First-principles data

At the HSE06 level, a vanadium dopant on a Zr site in Ge2 O6 Zr1 [C2/c, monoclinic] (1 in 4) shows a calculated HOMO-LUMO gap of 2.984 eV, a total spin magnetic moment of the cell of 1 μB and a largest local spin magnetic moment μ_spin of 0.823 μB. According to B3PW91, a neutral Sn vacancy (next to 5 S and 1 Se) in Sn2Pt2S5Se3 [Pm] (24-atom cell) has a calculated HOMO-LUMO gap of 0.768 eV. According to WC, a neutral Pd vacancy in BaCa3Pd [I4mm] (25-atom cell) has a calculated HOMO-LUMO gap of 0.000 eV. According to r²SCAN+rVV10, Sn(In) (next to 2 P and 2 Sb) in As1 In5 P2 Sb2 [I-4m2, tetragonal] (1 in 25) has a calculated HOMO-LUMO gap of 0.000 eV.